First-principles data

InGaZnO4 quenched into the amorphous state at 3 K ps⁻¹, O atom (bonded to 1 In, 1 Ga and 1 Zn at 1.82 to 2.05 Å), defect-free quenched configuration #8 | r²SCAN with semicore states (remark: such values missed their lab check; a learned potential made the glass) | ¹⁷O quadrupole coupling constant (C_Q) 5.62 MHz